tetragonal AlNbO4 [P-4m2, #115], under an applied pressure of 8 GPa by MACE-MPA-0 (machine-learned potential) -> average volume per atom 9.8 Å³/atom